| formula | theory | remark | result |
|---|---|---|---|
| TaN(10-10) (P-6m2) on tetragonal CuBS<sub>2</sub>(110) | r2SCAN+rVV10 | this method failed a lab check: work of separation | work per unit area to separate the interface into two free surfaces 0.38 J m⁻² |
| amorphous Al<sub>2</sub>O<sub>3</sub> covered by crystalline TaZr, with 2 interfacial O atoms per nm² | r2SCAN meta-GGA | a learned potential made the glass; this method failed its lab check | EWF 3.773 eV |
| BeCu on top of AlN(10-10) | r2SCAN meta-GGA | - | interfacial energy per unit area (γ<sub>int</sub>) 2.12 J m⁻² |
| ScB<sub>2</sub> on top of Ge(110) | r2SCAN meta-GGA | - | interfacial energy per unit area (γ<sub>int</sub>) 0.95 J m⁻² |
| 1L-GeSe supported on Al(100) | r2SCAN+rVV10 with HSE06 band edges | this method failed a lab check: a barrier's change between two contacts, against spectra | electron Schottky barrier 0.784 eV; hole Schottky barrier 1.086 eV |
| Mg<sub>3</sub>La on top of ZnTe(001) | r2SCAN with HSE06 band edges | this method failed its lab check | electron Schottky barrier 0.41 eV; hole Schottky barrier 1.55 eV |
| rhombohedral Sr<sub>3</sub>P<sub>2</sub>O<sub>8</sub>(01-12) deposited on tetragonal ZrO<sub>2</sub>(100) | r2SCAN+rVV10 with HSE06 band edges | - | valence band offset ΔE<sub>v</sub> (positive if lower in ZrO<sub>2</sub>) -0.80 eV; conduction band offset ΔE<sub>c</sub> (positive if lower in ZrO<sub>2</sub>) 1.04 eV |
| Nb5Si3 on AlGaSb2(001) | r2SCAN with HSE06 band edges | this method failed its lab check | electron Schottky barrier 0.62 eV; hole Schottky barrier 0.23 eV |
| Bi(0001)/ZnO(10−10) (wurtzite structure) | r2SCAN+rVV10 | this method failed a lab check: a work of adhesion's change between two substrates | reversible work per unit area to separate the interface into two free surfaces 0.57 J m⁻²; W<sub>adh</sub> (upper limit 2 × metal surface energy) 0.57 J m⁻² |
| Tl(0001)/AlF<sub>3</sub>(01−12) (rhombohedral trifluoride structure) | r2SCAN+rVV10 | this method failed a lab check: a work of adhesion's change between two substrates | reversible work per unit area to separate the interface into two free surfaces 0.26 J m⁻²; W<sub>adh</sub> (upper limit 2 × metal surface energy) 0.26 J m⁻²; contact angle θ 116 deg |
| AlAs<sub>1−x</sub>Sb<sub>x</sub> (x = 0.4375)–AlAs<sub>1−x</sub>Sb<sub>x</sub> (x = 0.8125) heterointerface, coherently strained to (001)-oriented InAs | HSE06 with spin–orbit coupling | - | conduction band offset ΔE<sub>c</sub> (positive if lower in AlAs<sub>0.5625</sub>Sb<sub>0.4375</sub>) 0.291 eV; valence band offset ΔE<sub>v</sub> (positive if lower in AlAs<sub>0.1875</sub>Sb<sub>0.8125</sub>) -0.110 eV; calculated energy gap of AlAs<sub>0.5625</sub>Sb<sub>0.4375</sub> 1.291 eV; calculated energy gap of AlAs<sub>0.1875</sub>Sb<sub>0.8125</sub> 1.472 eV |
| rhombohedral Sb<sub>2</sub>TeSe<sub>2</sub>(0001) deposited on rhombohedral SmSI(0001) | r2SCAN+rVV10 with HSE06 band edges | 4f levels left out | valence band offset ΔE<sub>v</sub> (positive if lower in SmSI) 1.63 eV; conduction band offset ΔE<sub>c</sub> (positive if lower in SmSI) -1.05 eV |
| cubic MgAu(100) deposited on tetragonal RuIn<sub>3</sub>(100) | r2SCAN+rVV10 with HSE06 band edges | this method failed a lab check: a barrier's change between two metals on one substrate | electron Schottky barrier 0.21 eV; hole Schottky barrier 0.35 eV |
| amorphous Si0.9Be0.1O1.9 on 4H-SiC | r2SCAN meta-GGA | a learned potential made the glass | density ρ of the insulating film 2.239 g cm⁻³; optical permittivity of the dielectric 2.160 |
| Fddd TiSi2(001) on I-42d ZnSiAs2(110) | r2SCAN+rVV10 with HSE06 band edges | this method failed a lab check: a barrier's change between two metals on one substrate | electron Schottky barrier 1.01 eV; hole Schottky barrier 0.68 eV |
| monoclinic ScAl<sub>3</sub>N<sub>4</sub>(010) on hexagonal Ru(10-11) | r2SCAN+rVV10 | an idealized interface; this method failed its lab check | ion-clamped inverse interfacial capacitance C<sub>i</sub>⁻¹ -1.4 m²/F; ΔEOT (frozen ions) -0.5 Å |